Ir(111) with adsorbed CH$_{2}$CH(O)CHCH
functional: rev-vdW-DF2
d(C_ads–Ir_surf), shortest: 2.04 Å
d(O_ads–Ir_surf), shortest: 1.97 Å
maximum C–C bond distance in the adsorbate: 1.54 Å
intra-adsorbate C–O bond length: 1.40 Å